DFT (r2SCAN) predicts that Ru₂YGeP (space group I4mm, no. 107) has a N(E_F) of 0.32 per eV per atom.
DFT (r2SCAN) gives RuTc₃ (space group P6₃/mmc, no. 194) a N(E_F) of 0.89 per eV per atom.
DFT (r2SCAN) gives LaNiCuAl (space group R3m) a N(E_F) of 0.65 per eV per atom.
DFT (r2SCAN) predicts that InAg₂Y₆ (space group Immm, no. 71) has a N(E_F) of 0.91 per eV per atom.
DFT (r2SCAN) predicts that MoIr2 (space group Cmcm) has a N(E_F) of 0.65 per eV per atom.
DFT (r2SCAN) gives GaNi₁₂Sb₃ (space group P4/mmm, no. 123) a N(E_F) of 0.54 per eV per atom.
DFT (r2SCAN) gives PdCo₂Zr₅ (space group I4/mcm, no. 140) a N(E_F) of 0.77 per eV per atom.
DFT (r2SCAN) gives Zn₈La₃ (space group Immm, no. 71) a N(E_F) of 0.76 per eV per atom.
DFT (r2SCAN) predicts that Au₅Fe (space group C2/m, no. 12) has a N(E_F) of 0.41 per eV per atom.
DFT (r2SCAN) predicts that Sn₃MgSc (space group Pbcm, no. 57) has a N(E_F) of 0.45 per eV per atom.
DFT (r2SCAN) predicts that Pd₂CaSr₂ (space group P4/mbm, no. 127) has a N(E_F) of 0.25 per eV per atom.
r2SCAN+rVV10 predicts that Sn₃Se₂S (space group P-3m1, no. 164) has a N(E_F) of 0.011 per eV per atom.
DFT (r2SCAN) gives SnPtRhSc (space group F-43m, no. 216) a N(E_F) of 0.56 per eV per atom.
DFT (r2SCAN) gives Ni₄MgLa₂Ge₃ (space group P-4m2, no. 115) a N(E_F) of 0.56 per eV per atom.
DFT (r2SCAN) predicts that SnIn₂Pd₅ (space group I4/mmm, no. 139) has a N(E_F) of 0.38 per eV per atom.
DFT (r2SCAN) predicts that BePtSi (space group Pnma, no. 62) has a N(E_F) of 0.16 per eV per atom.